Computed values

Q: What does r2SCAN+rVV10 give for Ta7Fe6 (space group R-3m)?
A: The net magnetic moment μ is 0.00 μB per atom.

Q: What does r2SCAN+U+rVV10 give for α-VTeO₄ (remark: the magnetic order is undecided)?
A: The net magnetic moment μ is 0.17 μB per atom.

Q: What does r2SCAN give for Ti₃ON₃ (space group I-43m)?
A: The net magnetic moment μ is 0.00 μB per atom.

Task: estimate the r2SCAN result for elpasolite Cs₂KInF₆ (space group Fm-3m).
Answer: net magnetic moment μ 0.00 μB per atom

Q: What does r2SCAN give for Rh₂HfSi (space group Fm-3m)?
A: The net magnetic moment μ is 0.00 μB per atom.

Task: estimate the r2SCAN result for Ag₄Zn₃Al₂ (space group P-1).
Answer: net magnetic moment μ 0.00 μB per atom

Task: estimate the r2SCAN result for Sc₄NiBi₂ (space group I4/mcm).
Answer: net magnetic moment μ 0.00 μB per atom

Q: What does r2SCANh give for stannite-type CuZn₂GaS₄?
A: The net magnetic moment μ is 0.00 μB per atom.

Q: What does r2SCAN give for Al₇C₃N₃ (space group P6₃mc)?
A: The net magnetic moment μ is 0.00 μB per atom.

Q: What does r2SCAN give for LiGa3P2Se2 (space group P-4m2)?
A: The net magnetic moment μ is 0.00 μB per atom.

Q: What does r2SCAN give for HfMn2Ga5 (space group I4/mmm) (remark: the magnetic order is undecided)?
A: The net magnetic moment μ is 0.76 μB per atom.

Q: What does r2SCAN give for Mg₃Ag₃Ga₈ (space group Immm)?
A: The net magnetic moment μ is 0.00 μB per atom.

Q: What does r2SCAN give for SrCu₉Zn₂ (space group I4₁/amd)?
A: The net magnetic moment μ is 0.00 μB per atom.

Task: estimate the r2SCAN+rVV10 result for La₄Ir₂I₃ (space group P-3m1).
Answer: net magnetic moment μ 0.00 μB per atom

Q: What does r2SCAN give for Ca₂Zn₂Si₃ (space group Cmcm)?
A: The net magnetic moment μ is 0.00 μB per atom.

Task: estimate the r2SCAN result for Hf2Ta2C3 (space group R-3m).
Answer: net magnetic moment μ 0.00 μB per atom